First-principles data

| formula | space group | method | net magnetic moment [μB per atom] |
|---|---|---|---|
| Hf3Te2 | I4/mmm | r2SCAN+D4 | 0.0 |